free-standing HfO₂ slab (parent phase: monoclinic P21/c, orientation: (001), cation layers: 6), (2×1) surface supercell, unpassivated, 1 Nb_Hf + 1 N_O per 53 Å², dopants in the top cation layer by r2SCAN+rVV10 (remark: not checked against measurements) -> shortest Nb–N distance 1.90 Å, bond-vector change averaged over bonds far from the dopants 0.02 Å